DFT results

substrate-free HfO2 film 6 cation layers thick, cut parallel to the (101) plane of the tetragonal P42/nmc crystal, indexed on a 3.6 × 3.6 × 5.2 Å cell, with 2 H2O taken up on each face, doped with 2 La for Hf and 1 O vacancy per 45 Å² cell, dopants in the second cation layer at the face with the lower vacuum level before doping by r2SCAN+rVV10 (remark: this method missed its lab check; the doped film is only metastable with the dopants in the middle) → dopant segregation energy (mid-film reference, negative when segregation is favored) -0.089 eV per La
rhodium aluminide [Pm-3m], He bound to the Al vacancy, He coordination: 8 Rh + 6 Al by r2SCAN (remark: rough, from a coarse k-mesh) → relaxation volume ΔV_rel -2.4 Å^3
In and Gd co-doped wurtzite AlN (8.33% and 8.33% of cation sites, respectively), no applied stress, one SQS realization with cell contents Al40In4Gd4N48, uniformly poled (one domain) by HSE06 (remark: not checked against measurements) → piezoelectric stress constant e33 1.49 C m⁻², piezoelectric stress constant e31 -0.60 C m⁻², piezoelectric stress constant e15 -0.37 C m⁻², substrate-clamped piezoelectric coefficient (e31,f) -1.11 C m⁻²
hydroxylated (101) face of α-cristobalite SiO2 with 4.9 OH nm⁻² present as single silanols, band of the O-H stretch of weakly hydrogen-bonded OH bonded to Si (one mode per cell) at the reacting site before the step Hf-O-H* + SiMe3(NMe2) → Hf-O-SiMe3* + HNMe2 (earlier: HfCl4 binds at O-H and loses Cl as HCl, then H2O replaces the grafted group's Cl with OH, releasing HCl (three times)), A_cell = 1.6 nm² by r2SCAN+rVV10 (remark: such values missed their lab check in r2SCAN+rVV10) → harmonic vibrational wavenumber ν̃ 3683 cm-1, vibrational wavenumber in the harmonic approximation with hydrogen exchanged for deuterium 2683 cm-1
*Ir(CH2CHCHCH2) → *Ir + *CH2CHCHCH2 on Ir(100) by optB88-vdW//rev-vdW-DF2 (remark: the same calculation in rev-vdW-DF2 missed its lab check) → activation barrier relative to the adsorbed reactant 0.98 eV
amorphous Ga-Zn oxide (Ga:Zn = 2:1), Ga atom (bonded to 4 O; 3.66 Å from the defect) at an O vacancy (charge +2; the missing O was bonded to 3 Ga; nearest metals Ga at 2.7 Å, Ga at 2.7 Å, Ga at 3.3 Å, Zn at 3.3 Å and Ga at 3.3 Å) by r2SCAN (remark: not checked against measurements; a learned potential made the glass; without the cell's charged background, about 0.2 eV higher per unit of positive charge; with the core hole its sign may differ) → Ga 1s BE shift (initial state only) vs. mean Ga BE of the defect-free film 0.20 eV, initial-state Ga 1s core-level binding energy shift relative to the same atom in the defect-free structure 0.12 eV
a Si dangling bond (backed by two Si and one Ge) near the interface of SiO2 on Si0.5Ge0.5(001) strained to Si, 0.8 Å into the Si0.5Ge0.5 from interface 2, total charge +1, reaction: Si-H + H in a bond of the channel → bare Si + H2 by HSE06 + transition-state theory with a kT/h prefactor (remark: one path at one site in one model; the H2 is bound to the site; the reactants have a lower arrangement; this method missed its lab check) → log10 kf (kf in s⁻¹, ZPE-corrected) at 125 °C 3.6, log10 kf (kf in s⁻¹, ZPE-corrected) at 400 °C 7.6
H2/GaAs(110) adsorption system with a bare substrate, molecularly adsorbed at 0.74 per nm² by r2SCAN+rVV10 (remark: this method missed its lab check) → adsorption energy E_ads (negative = exothermic) -0.08 eV
reduced-density amorphous InGaZnO4 (ρ = 5.24 g cm⁻³), O atom (bonded to 1 In, 1 Ga and 1 Zn; 3.66 Å from the defect) at interstitial H (charge -1; as a hydroxyl; nearest metals Zn at 2.6 Å, In at 2.7 Å, Ga at 3.4 Å, Ga at 3.5 Å and Zn at 3.6 Å) by HSE06 on r2SCAN geometries (remark: such values missed their lab check; a learned potential made the glass; metals trap two of the electrons, and in HSE06 such forms are almost never as stable as charge +1; includes a lasting rearrangement of the glass) → ¹⁷O NMR quadrupolar coupling parameter C_Q 2.47 MHz
initially bare rutile GeO2(110), after replacing 3.7 O per nm² by S, A = 1.07 nm² per surface cell by r2SCAN+rVV10 (remark: a rebuilt layer, which a real surface needn't reach; sensitive to the slab's thickness) → mean Bader charge of lifted surface Ge bonded to 2 S from the added atoms, before modification 2.55 e, mean Bader charge after the modification, lifted surface Ge bonded to 2 S of the added atoms 1.47 e
amorphous In-Zn mixed oxide with a molar In-to-Zn ratio of 5:1, In atom (bonded to 5 O and 1 H; to 6 O without the defect; 1.96 Å from the defect) at an O vacancy holding one H (charge -1; as H on metal; the missing O was bonded to 3 In; nearest metals In at 1.9 Å, In at 2.0 Å, In at 3.4 Å, In at 3.5 Å and Zn at 3.5 Å) by LAK on r2SCAN geometries (remark: such values missed their lab check, which had only other elements; a learned potential made the glass; it may ionize in a larger cell; metals trap two of the electrons, and in HSE06 such forms are almost never as stable as charge +1) → indium-115 quadrupolar coupling C_Q -106 MHz
amorphous In-Ga mixed oxide with a molar In-to-Ga ratio of 1:5, Ga atom (bonded to 4 O; 3.52 Å from the defect) at interstitial H (charge +1; as a hydroxyl; nearest metals Ga at 2.3 Å, Ga at 2.5 Å, In at 2.8 Å, Ga at 2.8 Å and In at 3.3 Å) by LAK on r2SCAN geometries (remark: such values missed their lab check; a learned potential made the glass; includes a lasting rearrangement of the glass) → ⁷¹Ga quadrupolar coupling constant C_Q 17.9 MHz